Calculated properties

crystal; space group; functional; mean radius of the first coordination shell around the platinum site [Å]
Nb2Pt7; C2/m, #12; r²SCAN; 2.837
Mn3FePt4; P2/m, #10; PBEsol; 2.776